rhombohedral Ca2AlAsS2 in R3m; HSE; calculated E_g^dir: 2.66 eV